Relaxed structures from a DFT study of S on N's site next to Sn on Ga's site in GaN (P63mc)

They can include metastable forms and reference structures, such as a clean host or a free molecule. Learned potentials proposed many of the starting structures, and made any amorphous part.

A periodic cell (Ga77N77SSn, charge +1, net moment 1 μB), relaxed in HSE06:
156
Lattice="11.1438 -2.7574 5.1846 -1.592 -8.2721 10.3692 6.3679 -5.5148 -10.3692" pbc="T T T"
N 7.966 -6.446 -8.432
Ga 6.363 -7.352 -7.803
N 6.345 -7.361 -5.854
N 4.752 -4.614 -5.875
N 9.568 -7.366 -5.84
N 12.738 -7.354 -5.819
Ga 7.955 -6.477 -5.261
Ga 6.362 -9.195 -5.187
Ga 4.767 -6.443 -5.201
Ga 11.148 -6.434 -5.196
N 15.92 -9.197 -3.254
N 7.924 -6.656 -3.338
N 6.34 -9.229 -3.234
N 9.567 -9.235 -3.235
N 12.741 -9.194 -3.232
N 4.729 -6.487 -3.237
N 11.159 -6.44 -3.242
N 3.135 -3.684 -3.233
S 6.393 -3.695 -3.24
Ga 15.9 -7.368 -2.65
Ga 4.76 -10.137 -2.592
Ga 7.951 -10.109 -2.6
Ga 11.158 -10.121 -2.592
Ga 14.333 -10.1 -2.596
Ga 6.319 -7.41 -2.593
Ga 9.589 -7.423 -2.596
Ga 12.745 -7.359 -2.599
Ga 4.532 -4.745 -2.486
Sn 8.388 -4.84 -2.428
N 6.369 -12.867 -0.635
N 4.773 -10.112 -0.637
N 7.96 -10.104 -0.648
N 11.147 -10.114 -0.641
N 14.32 -10.111 -0.642
N 3.177 -7.355 -0.64
N 9.542 -7.366 -0.632
N 12.73 -7.351 -0.642
N 6.362 -7.345 -0.641
N 4.736 -4.611 -0.59
N 11.158 -4.58 -0.626
N 3.189 -1.843 -0.635
N 7.934 -4.579 -0.408
Ga 4.778 -11.948 0.001
Ga 7.962 -11.938 -0.014
Ga 11.148 -11.947 -0.002
Ga 14.329 -11.948 -0.001
Ga 6.368 -9.192 -0.016
Ga 9.557 -9.203 0.002
Ga 12.73 -9.191 -0.003
Ga 4.766 -6.458 0.035
Ga 11.134 -6.43 -0.008
Ga 14.321 -6.438 -0.011
Ga 3.148 -3.672 0.029
Ga 6.314 -3.649 0.043
Ga 1.59 -0.923 -0.012
Ga 7.951 -6.479 0.076
N 7.977 -11.936 1.935
N 11.148 -11.95 1.947
N 3.191 -9.18 1.943
N 6.378 -9.177 1.931
N 11.117 -6.429 1.947
N 9.548 -14.701 1.96
N 14.315 -11.977 1.951
N 4.784 -11.947 1.968
N 9.556 -9.19 1.951
N 12.722 -9.196 1.953
N 1.599 -6.427 1.956
N 4.775 -6.439 1.973
N 7.951 -6.449 2
N 3.177 -3.681 1.966
N 6.342 -3.667 1.983
N 9.562 -3.67 2.005
Ga 6.405 -12.883 2.527
Ga 4.787 -10.077 2.539
Ga 9.563 -12.864 2.58
Ga 12.725 -12.878 2.596
Ga 14.282 -10.16 2.593
Ga 7.962 -10.096 2.57
Ga 11.134 -10.117 2.594
Ga 6.359 -7.357 2.616
Ga 9.547 -7.36 2.607
Ga 12.678 -7.359 2.59
Ga 3.179 -7.349 2.599
Ga 1.587 -4.594 2.6
Ga 4.764 -4.6 2.61
Ga 7.948 -4.592 2.59
Ga 11.152 -4.6 2.605
Ga 3.19 -1.845 2.586
Ga 6.361 -1.834 2.606
N 6.415 -12.892 4.488
N 9.574 -12.872 4.525
N 12.737 -12.868 4.543
N 4.786 -10.08 4.498
N 7.96 -10.084 4.517
N 11.142 -10.111 4.547
N 12.724 -7.356 4.542
N 7.955 -4.594 4.542
N 11.147 -4.601 4.549
N 14.329 -15.62 4.565
N 1.608 -10.114 4.554
N 3.183 -7.351 4.552
N 9.552 -7.351 4.553
N 6.365 -7.35 4.56
N 1.589 -4.592 4.551
N 4.775 -4.601 4.556
Ga 4.789 -11.956 4.843
Ga 7.998 -11.921 5.108
Ga 12.73 -14.701 5.18
Ga 14.322 -11.951 5.178
Ga 11.154 -11.947 5.184
Ga 3.192 -9.186 5.18
Ga 6.377 -9.182 5.179
Ga 9.557 -9.185 5.187
Ga 12.73 -9.192 5.189
Ga 1.589 -6.43 5.184
Ga 4.774 -6.433 5.191
Ga 7.962 -6.427 5.181
Ga 11.138 -6.436 5.189
Ga 3.186 -3.684 5.183
Ga 6.367 -3.677 5.183
Ga 9.548 -3.683 5.167
N 8.143 -11.808 7.033
N 12.733 -14.698 7.13
N 11.198 -11.939 7.138
N 3.17 -9.153 7.14
N 9.582 -9.153 7.139
N 6.399 -9.136 7.14
N 1.575 -6.426 7.135
N 4.78 -6.438 7.143
N 7.979 -6.413 7.135
N 11.154 -6.427 7.135
Ga 9.639 -12.864 7.777
Ga 12.766 -12.867 7.779
Ga 1.594 -10.113 7.787
Ga 11.155 -10.102 7.778
Ga 7.998 -10.043 7.784
Ga -0.004 -7.356 7.779
Ga 3.163 -7.308 7.776
Ga 6.397 -7.3 7.78
Ga 9.568 -7.329 7.778
Ga 4.788 -9.832 7.885
N 7.96 -10.11 9.737
N 11.147 -10.11 9.733
N 6.371 -7.353 9.731
N 9.549 -7.354 9.731
N 3.183 -7.344 9.726
N 4.771 -10.072 9.78
Ga 11.163 -11.944 10.38
Ga 3.161 -9.167 10.394
Ga 6.388 -9.178 10.405
Ga 9.56 -9.188 10.373
Ga 7.998 -11.921 10.45
N 11.153 -11.953 12.333
N 6.368 -9.2 12.343
N 9.545 -9.209 12.325
Ga 7.96 -10.106 12.989

A periodic cell (Ga77N77SSn, charge +2), relaxed in HSE06:
156
Lattice="11.1438 -2.7574 5.1846 -1.592 -8.2721 10.3692 6.3679 -5.5148 -10.3692" pbc="T T T"
N 7.966 -6.464 -8.438
Ga 6.368 -7.359 -7.787
N 4.653 -4.663 -5.906
N 9.57 -7.37 -5.824
N 12.736 -7.36 -5.833
N 6.366 -7.34 -5.822
Ga 6.363 -9.193 -5.183
Ga 4.744 -6.492 -5.188
Ga 7.988 -6.494 -5.185
Ga 11.155 -6.441 -5.189
N 15.921 -9.215 -3.257
N 6.359 -9.181 -3.229
N 9.561 -9.217 -3.241
N 12.739 -9.193 -3.236
N 4.738 -6.483 -3.237
N 7.988 -6.483 -3.234
N 11.143 -6.435 -3.233
N 3.117 -3.678 -3.236
S 6.366 -3.678 -3.179
Ga 15.854 -7.39 -2.705
Ga 4.777 -10.116 -2.587
Ga 7.953 -10.097 -2.601
Ga 11.152 -10.115 -2.594
Ga 14.325 -10.111 -2.6
Ga 6.362 -7.355 -2.583
Ga 9.585 -7.408 -2.591
Ga 12.726 -7.361 -2.601
Ga 4.492 -4.755 -2.482
Ga 8.24 -4.755 -2.48
N 7.965 -10.103 -0.651
N 6.369 -12.867 -0.621
N 4.78 -10.109 -0.622
N 11.14 -10.116 -0.642
N 14.308 -10.129 -0.646
N 3.176 -7.351 -0.644
N 9.545 -7.36 -0.643
N 12.708 -7.361 -0.647
N 6.364 -7.34 -0.639
N 4.745 -4.613 -0.597
N 7.993 -4.61 -0.594
N 11.153 -4.595 -0.634
N 3.192 -1.845 -0.638
Ga 14.324 -11.963 0.001
Ga 4.78 -11.946 0.004
Ga 7.972 -11.935 -0.021
Ga 11.145 -11.949 -0.001
Ga 6.383 -9.183 -0.022
Ga 9.555 -9.197 0.002
Ga 12.722 -9.2 -0.002
Ga 4.767 -6.46 0.03
Ga 7.961 -6.458 0.03
Ga 11.124 -6.436 -0.002
Ga 14.258 -6.43 -0.002
Ga 3.157 -3.671 0.032
Ga 6.366 -3.678 -0.014
Ga 1.59 -0.934 -0.021
N 11.149 -11.951 1.949
N 7.99 -11.937 1.931
N 3.17 -9.169 1.932
N 6.395 -9.17 1.93
N 11.112 -6.43 1.947
N 6.365 -3.68 1.933
N 9.547 -14.705 1.967
N 14.321 -11.976 1.952
N 4.781 -11.945 2.029
N 9.551 -9.191 1.954
N 12.725 -9.195 1.952
N 1.586 -6.425 1.953
N 4.773 -6.441 1.967
N 7.956 -6.432 1.965
N 3.181 -3.682 1.968
N 9.557 -3.668 1.974
Ga 6.441 -12.908 2.484
Ga 4.783 -10.026 2.485
Ga 9.571 -12.867 2.591
Ga 12.728 -12.878 2.591
Ga 14.284 -10.162 2.592
Ga 7.967 -10.107 2.585
Ga 11.134 -10.117 2.592
Ga 9.538 -7.356 2.599
Ga 12.664 -7.361 2.597
Ga 3.17 -7.334 2.592
Ga 6.371 -7.339 2.597
Ga 1.586 -4.593 2.598
Ga 4.779 -4.597 2.588
Ga 7.958 -4.59 2.585
Ga 11.143 -4.598 2.592
Ga 3.192 -1.852 2.596
Ga 6.365 -1.847 2.586
N 6.493 -12.937 4.466
N 9.581 -12.873 4.543
N 12.738 -12.867 4.537
N 1.603 -10.114 4.549
N 7.953 -10.116 4.548
N 11.141 -10.11 4.545
N 4.779 -9.966 4.467
N 9.549 -7.356 4.549
N 12.727 -7.353 4.546
N 3.173 -7.323 4.545
N 6.376 -7.33 4.546
N 1.586 -4.584 4.549
N 4.785 -4.596 4.538
N 7.96 -4.59 4.534
N 11.146 -4.605 4.539
N 14.335 -15.621 4.57
Sn 4.777 -11.947 4.81
Ga 12.723 -14.701 5.16
Ga 8.03 -11.943 5.186
Ga 11.163 -11.944 5.183
Ga 14.317 -11.944 5.165
Ga 9.559 -9.188 5.188
Ga 12.728 -9.189 5.186
Ga 3.148 -9.133 5.185
Ga 6.409 -9.137 5.188
Ga 1.576 -6.415 5.185
Ga 4.778 -6.422 5.182
Ga 7.97 -6.417 5.179
Ga 11.137 -6.437 5.19
Ga 3.195 -3.693 5.177
Ga 6.371 -3.678 5.179
Ga 9.554 -3.69 5.159
N 12.71 -14.694 7.114
N 8.023 -11.949 7.139
N 11.172 -11.94 7.137
N 9.551 -9.192 7.14
N 3.156 -9.139 7.135
N 6.399 -9.144 7.139
N 1.568 -6.415 7.137
N 4.78 -6.435 7.136
N 7.978 -6.421 7.131
N 11.143 -6.434 7.141
Ga 9.62 -12.873 7.783
Ga 12.747 -12.864 7.77
Ga 1.584 -10.106 7.788
Ga 7.973 -10.104 7.796
Ga 11.146 -10.103 7.779
Ga -0.007 -7.351 7.784
Ga 9.557 -7.353 7.778
Ga 3.157 -7.292 7.776
Ga 6.397 -7.299 7.781
Ga 4.776 -9.789 7.89
N 7.96 -10.111 9.741
N 11.143 -10.11 9.733
N 3.186 -7.351 9.724
N 6.367 -7.358 9.731
N 9.552 -7.353 9.732
N 4.776 -10.078 9.775
Ga 7.987 -11.935 10.406
Ga 11.145 -11.94 10.376
Ga 3.163 -9.175 10.399
Ga 6.389 -9.181 10.406
Ga 9.556 -9.188 10.376
N 11.146 -11.948 12.329
N 6.371 -9.2 12.343
N 9.551 -9.192 12.331
Ga 7.966 -10.106 12.98

A periodic cell (Ga77N77SSn, charge +2), relaxed in HSE06:
156
Lattice="11.1438 -2.7574 5.1846 -1.592 -8.2721 10.3692 6.3679 -5.5148 -10.3692" pbc="T T T"
N 7.969 -6.451 -8.423
Ga 6.367 -7.356 -7.792
N 4.743 -4.618 -5.887
N 6.36 -7.356 -5.83
N 9.566 -7.366 -5.825
N 12.736 -7.358 -5.821
Ga 7.966 -6.472 -5.25
Ga 6.367 -9.199 -5.189
Ga 4.768 -6.442 -5.202
Ga 11.152 -6.438 -5.191
N 15.924 -9.204 -3.25
N 7.979 -6.571 -3.271
S 6.261 -3.618 -3.298
N 6.357 -9.206 -3.234
N 9.566 -9.235 -3.24
N 12.74 -9.192 -3.231
N 4.743 -6.484 -3.236
N 11.141 -6.432 -3.228
N 3.116 -3.682 -3.233
Ga 15.889 -7.374 -2.662
Ga 4.77 -10.129 -2.59
Ga 7.953 -10.112 -2.596
Ga 11.162 -10.126 -2.591
Ga 14.335 -10.103 -2.595
Ga 6.327 -7.402 -2.581
Ga 9.611 -7.444 -2.589
Ga 12.744 -7.361 -2.595
Ga 4.484 -4.762 -2.473
Sn 8.18 -4.72 -2.513
N 6.373 -12.869 -0.63
N 4.78 -10.112 -0.635
N 7.966 -10.105 -0.646
N 11.148 -10.113 -0.641
N 14.325 -10.113 -0.641
N 3.182 -7.355 -0.643
N 9.549 -7.355 -0.643
N 12.73 -7.355 -0.642
N 6.368 -7.345 -0.639
N 4.748 -4.615 -0.591
N 11.151 -4.594 -0.638
N 3.193 -1.844 -0.633
N 7.982 -4.605 -0.508
Ga 4.782 -11.95 0.002
Ga 14.333 -11.951 -0.001
Ga 7.966 -11.94 -0.009
Ga 11.15 -11.948 0.001
Ga 6.375 -9.198 -0.012
Ga 9.56 -9.204 0.003
Ga 12.735 -9.195 -0.002
Ga 4.768 -6.465 0.039
Ga 11.143 -6.437 0.002
Ga 14.318 -6.439 -0.012
Ga 3.152 -3.67 0.034
Ga 6.331 -3.657 0.026
Ga 1.592 -0.926 -0.008
Ga 7.96 -6.496 0.068
N 14.322 -11.978 1.95
N 7.98 -11.941 1.944
N 3.188 -9.178 1.937
N 6.388 -9.178 1.935
N 11.111 -6.429 1.949
N 9.552 -14.706 1.968
N 11.15 -11.952 1.95
N 4.784 -11.947 1.978
N 9.555 -9.19 1.952
N 12.727 -9.197 1.953
N 1.599 -6.428 1.954
N 4.778 -6.442 1.973
N 7.954 -6.441 1.985
N 3.185 -3.681 1.97
N 6.363 -3.678 1.956
N 9.56 -3.672 1.99
Ga 6.409 -12.888 2.528
Ga 4.787 -10.066 2.528
Ga 9.568 -12.867 2.587
Ga 12.73 -12.878 2.595
Ga 14.285 -10.165 2.591
Ga 7.966 -10.103 2.58
Ga 11.138 -10.118 2.592
Ga 6.364 -7.355 2.614
Ga 9.544 -7.36 2.609
Ga 12.667 -7.361 2.594
Ga 3.18 -7.348 2.599
Ga 1.592 -4.597 2.6
Ga 4.775 -4.603 2.602
Ga 7.957 -4.595 2.6
Ga 11.151 -4.601 2.607
Ga 3.193 -1.848 2.594
Ga 6.367 -1.841 2.601
N 6.411 -12.89 4.508
N 9.573 -12.872 4.541
N 12.74 -12.87 4.54
N 4.784 -10.069 4.486
N 7.964 -10.101 4.54
N 11.145 -10.111 4.545
N 12.73 -7.356 4.546
N 3.184 -7.349 4.55
N 1.591 -4.595 4.55
N 4.784 -4.602 4.548
N 7.959 -4.596 4.544
N 11.15 -4.603 4.55
N 14.333 -15.624 4.565
N 1.605 -10.116 4.551
N 6.372 -7.352 4.558
N 9.554 -7.354 4.554
Ga 4.776 -11.948 4.779
Ga 7.999 -11.935 5.119
Ga 12.731 -14.704 5.174
Ga 14.325 -11.952 5.174
Ga 11.163 -11.945 5.178
Ga 3.187 -9.18 5.176
Ga 6.377 -9.183 5.176
Ga 9.563 -9.187 5.185
Ga 12.734 -9.193 5.187
Ga 1.59 -6.432 5.183
Ga 4.778 -6.435 5.186
Ga 7.966 -6.429 5.184
Ga 11.141 -6.436 5.192
Ga 3.192 -3.694 5.176
Ga 6.371 -3.68 5.185
Ga 9.554 -3.686 5.171
N 12.724 -14.698 7.124
N 8.094 -11.898 7.101
N 11.194 -11.937 7.133
N 9.572 -9.179 7.139
N 3.157 -9.138 7.139
N 6.403 -9.148 7.141
N 1.571 -6.422 7.135
N 4.783 -6.441 7.141
N 7.982 -6.417 7.136
N 11.153 -6.433 7.141
Ga 9.666 -12.874 7.784
Ga 12.768 -12.868 7.775
Ga 1.588 -10.11 7.788
Ga 7.996 -10.053 7.796
Ga 11.161 -10.101 7.78
Ga -0.004 -7.357 7.783
Ga 3.157 -7.297 7.777
Ga 6.402 -7.299 7.78
Ga 9.567 -7.341 7.778
Ga 4.777 -9.78 7.898
N 7.962 -10.113 9.739
N 11.147 -10.115 9.732
N 6.374 -7.354 9.731
N 9.553 -7.356 9.73
N 3.187 -7.348 9.729
N 4.78 -10.079 9.78
Ga 8.018 -11.918 10.442
Ga 11.162 -11.946 10.378
Ga 3.161 -9.17 10.401
Ga 6.393 -9.175 10.411
Ga 9.566 -9.187 10.377
N 11.147 -11.954 12.329
N 6.372 -9.202 12.345
N 9.55 -9.203 12.327
Ga 7.966 -10.106 12.988

A periodic cell (Ga77N77SSn, charge +1, net moment 1 μB), relaxed in HSE06:
156
Lattice="11.1438 -2.7574 5.1846 -1.592 -8.2721 10.3692 6.3679 -5.5148 -10.3692" pbc="T T T"
N 7.966 -6.463 -8.44
Ga 6.368 -7.356 -7.786
N 4.633 -4.675 -5.906
N 9.573 -7.378 -5.824
N 12.736 -7.36 -5.834
N 6.365 -7.344 -5.823
Ga 6.362 -9.193 -5.184
Ga 4.742 -6.491 -5.189
Ga 7.99 -6.494 -5.186
Ga 11.155 -6.44 -5.19
N 15.921 -9.214 -3.26
N 6.36 -9.181 -3.231
N 9.562 -9.216 -3.241
N 12.739 -9.193 -3.237
N 4.738 -6.484 -3.235
N 7.988 -6.485 -3.232
N 11.144 -6.435 -3.234
N 3.116 -3.678 -3.233
S 6.366 -3.678 -3.168
Ga 15.857 -7.388 -2.698
Ga 4.777 -10.115 -2.59
Ga 7.954 -10.097 -2.601
Ga 11.153 -10.115 -2.594
Ga 14.327 -10.109 -2.599
Ga 6.362 -7.355 -2.583
Ga 9.586 -7.407 -2.591
Ga 12.728 -7.36 -2.601
Ga 4.492 -4.755 -2.481
Ga 8.24 -4.754 -2.48
N 7.965 -10.103 -0.653
N 6.37 -12.868 -0.627
N 4.781 -10.108 -0.629
N 11.14 -10.116 -0.643
N 14.304 -10.135 -0.646
N 3.176 -7.352 -0.643
N 9.542 -7.362 -0.642
N 12.701 -7.362 -0.647
N 6.363 -7.341 -0.639
N 4.742 -4.615 -0.594
N 7.993 -4.611 -0.592
N 11.151 -4.596 -0.634
N 3.191 -1.845 -0.637
Ga 14.323 -11.965 0
Ga 4.78 -11.945 0.001
Ga 7.97 -11.935 -0.021
Ga 11.145 -11.949 -0.001
Ga 6.382 -9.184 -0.022
Ga 9.555 -9.198 0.002
Ga 12.723 -9.199 -0.003
Ga 4.767 -6.461 0.031
Ga 7.959 -6.459 0.031
Ga 11.121 -6.436 -0.002
Ga 14.257 -6.432 -0.003
Ga 3.156 -3.67 0.032
Ga 6.365 -3.679 -0.017
Ga 1.59 -0.932 -0.021
N 11.149 -11.95 1.949
N 7.99 -11.937 1.929
N 3.17 -9.169 1.93
N 6.396 -9.17 1.928
N 11.111 -6.43 1.948
N 6.365 -3.68 1.932
N 9.547 -14.704 1.967
N 14.321 -11.976 1.951
N 4.781 -11.945 2.014
N 9.552 -9.191 1.955
N 12.725 -9.195 1.952
N 1.587 -6.424 1.953
N 4.774 -6.441 1.968
N 7.957 -6.432 1.966
N 3.181 -3.681 1.968
N 9.557 -3.668 1.972
Ga 6.439 -12.906 2.491
Ga 4.783 -10.029 2.492
Ga 9.57 -12.867 2.592
Ga 12.728 -12.878 2.59
Ga 14.285 -10.162 2.593
Ga 7.966 -10.108 2.586
Ga 11.135 -10.117 2.592
Ga 9.538 -7.357 2.6
Ga 12.665 -7.36 2.597
Ga 3.171 -7.336 2.594
Ga 6.372 -7.341 2.599
Ga 1.586 -4.592 2.598
Ga 4.779 -4.598 2.588
Ga 7.958 -4.59 2.584
Ga 11.143 -4.598 2.591
Ga 3.191 -1.85 2.598
Ga 6.365 -1.847 2.586
N 6.513 -12.949 4.467
N 9.588 -12.873 4.544
N 12.741 -12.867 4.536
N 1.599 -10.113 4.549
N 7.958 -10.114 4.549
N 11.143 -10.11 4.546
N 4.779 -9.944 4.468
N 9.551 -7.355 4.55
N 12.727 -7.353 4.547
N 3.169 -7.319 4.545
N 6.381 -7.325 4.547
N 1.586 -4.584 4.548
N 4.786 -4.599 4.538
N 7.961 -4.588 4.533
N 11.147 -4.604 4.538
N 14.334 -15.621 4.563
Sn 4.777 -11.948 4.803
Ga 12.724 -14.702 5.159
Ga 8.031 -11.945 5.185
Ga 11.167 -11.944 5.183
Ga 14.32 -11.946 5.165
Ga 9.56 -9.187 5.188
Ga 12.729 -9.189 5.187
Ga 3.15 -9.132 5.184
Ga 6.409 -9.136 5.187
Ga 1.575 -6.414 5.184
Ga 4.779 -6.425 5.181
Ga 7.972 -6.415 5.179
Ga 11.137 -6.435 5.19
Ga 3.196 -3.696 5.177
Ga 6.372 -3.678 5.178
Ga 9.555 -3.687 5.158
N 12.711 -14.694 7.111
N 8.025 -11.948 7.14
N 11.173 -11.939 7.137
N 9.552 -9.191 7.141
N 3.155 -9.138 7.137
N 6.401 -9.142 7.14
N 1.569 -6.414 7.136
N 4.78 -6.434 7.136
N 7.979 -6.42 7.131
N 11.144 -6.433 7.141
Ga 9.62 -12.873 7.783
Ga 12.75 -12.865 7.771
Ga 1.585 -10.106 7.788
Ga 7.973 -10.105 7.796
Ga 11.147 -10.104 7.779
Ga -0.006 -7.351 7.781
Ga 9.557 -7.352 7.778
Ga 3.158 -7.293 7.776
Ga 6.397 -7.299 7.781
Ga 4.777 -9.79 7.89
N 7.959 -10.111 9.741
N 11.141 -10.109 9.732
N 3.185 -7.35 9.724
N 6.365 -7.359 9.73
N 9.551 -7.355 9.731
N 4.774 -10.077 9.777
Ga 7.986 -11.936 10.405
Ga 11.145 -11.941 10.375
Ga 3.162 -9.174 10.399
Ga 6.387 -9.182 10.404
Ga 9.555 -9.189 10.374
N 11.145 -11.948 12.327
N 6.37 -9.199 12.341
N 9.551 -9.191 12.328
Ga 7.966 -10.106 12.977
